compound  space group  system  method  remark  result
BaF6Zr  Fm-3m, No. 225  under biaxial strain of -1.5% in the (110) plane  HSE06  -  theoretical E_g^dir 9.170 eV; median of the energy distribution of optical transitions 14.85 eV; strain-induced change in total energy 2.909 meV atom⁻¹; direction-averaged in-plane stress σ_ip (positive for tension) -1.061 GPa
Y2ZrIr3  P4/mmm  -1% biaxial strain in the (001) plane  BLYP  doubtful  average DOS within approximately ±0.2 eV of the Fermi level 0.440 states/eV per atom
Ba2LuRuO6  Fm-3m  started as P-1  HSE06  not the ground state  formation energy from the elements -2.60 eV/atom
MoPbSe3Te  Pm, No. 6  -  r²SCAN+rVV10  -  average DOS within approximately ±0.2 eV of the Fermi level 0.593 states/eV per atom